DFT results

formula & case & theory & remark & 0/-1 trap level above the valence band edge of amorphous InGaZn4O7 [eV] \\
\hline
In replacing Hf near the interface of an amorphous HfO2 layer on amorphous InGaZn4O7 & 2.0 Å into the amorphous HfO2 from interface 2, at a site bonded to 8 O & r2SCAN & one site in one model; the glass itself may hold the carrier; includes a wider rearrangement of the stack; not converged with the cell's size; the same calculation in HSE06 missed its lab check & 0.44 \\